DFT results

[rev-vdW-DF2] Ru(CO)2 adsorbate on RuAl(100), Al-terminated: shortest Ru–Al bond length between adsorbate and surface = 2.53 angstrom, shortest bond between an Ru atom of the adsorbate and an Ru atom of the surface = 2.98 angstrom, Ru-C bond length of the adsorbed species = 1.90 angstrom, C-O bond length of the adsorbed species = 1.17 angstrom